First-principles data

LiSr2CuO4 (P4/mmm) | MS-PBEl | cell volume per atom: 13.6 Å^3/atom
GaHfNiPt (P-6m2) | LDA | cell volume per atom: 15.1 Å^3/atom
Al3GaSSeTe2 (Cm) | LDA | cell volume per atom: 26.6 Å^3/atom
Ge2Hf3SiZr3 (P-62m) | rMS-RPBEl | cell volume per atom: 19.6 Å^3/atom